Simulation summary

- LiZnN [P4/nmm]: LDA total energy with respect to the F-43m-ordered phase 106.3 meV/atom
- tetragonal TaScSrBaO6 [P4_2/mmc, tetragonal]: PBE (remark: doubtful: it includes the strain energy of another functional's geometry) total energy with respect to the F-43m-ordered phase -1.851 meV/atom